Calculated properties

SiGe (P6_3/mmc, No. 194) (on the lattice of SiSn) was studied in optB86b-vdW (remark: doubtful), where its mean Fermi velocity equals 9.727 10⁵ m/s. Within DFT-r2SCAN, PtF2 (P42/mnm) is found to have a density of states within about 0.2 eV of the Fermi level of 0.754 states/eV per atom.